Simulation summary

DFT-r2SCAN predicts that Ge₂Si₂C (#160) (+2.4% (0001) biaxial strain) has an a-axis lattice constant of 3.692 Å, a c of 44.71 Å, a theoretical density of 4.029 g/cm3, a mean nearest-neighbour distance of 2.156 Å, a shortest Si nearest-neighbour distance of 1.874 Å and a longest Si–neighbour distance in the first coordination sphere of 2.384 Å.
DFT-r2SCAN predicts that BaAlGaSe₄ (#40) has an a-axis lattice constant of 11.48 Å, a b-axis length of 11.44 Å, a c of 6.251 Å, a theoretical density of 4.449 g/cm3, a mean nearest-neighbour distance of 2.540 Å and a shortest Ga nearest-neighbour distance of 2.402 Å.